DFT results

At the PBE level, LaYO3(11-20) (P3m1) (7.6 Å slab) shows a valence band maximum below the vacuum level of 4.18 eV. At the r2SCAN+rVV10 level, a sheet of LiBiCl4 (C2/m) (2 layers) shows a valence band maximum below the vacuum level of 7.75 eV.